Simulation summary

Crystal & Case & Functional & Bond length from Cd to the ligand's amine N [Å] & Bond length from Cd to hydroxide [Å] & Shortest bond length from Cd to water [Å] & Longest bond length from Cd to water [Å] \\
\hline
[Cd(C₂H₄NO₂)(OH)(H₂O)₄] dissolved in water & octahedral, singlet, ligand bound by 1 amine N; ligand, in any protonation state: glycinate & B3LYP-D4/C-PCM with no outer waters & 2.294 & 2.141 & 2.455 & 2.495 \\